Formula	Space group	Case	Theory	Result
MgC₂(100) slab	P4₂/mnm, No. 136	t_film = 3.9 Å	GGA-PBEsol	calculated bandgap 3.19 eV
Bi₂SbGaTe₆	-	substitutional P on the Te site (site 5 of 6) in a sheet, on 1 of 12 sublattice sites	HSE	calculated HOMO-LUMO energy gap ΔE_HL 0.000 eV